DFT results

| crystal | symmetry | system | method | calculated band gap Eg [eV] |
|---|---|---|---|---|
| Pd3Se4 | C2/m | - | r2SCAN+D3(BJ) | 0.00 |
| ordered Ta0.5Nb0.5Mo (110) surface | P4/mmm | 6.8 Å slab | HSEsol+SOC | 0.00 |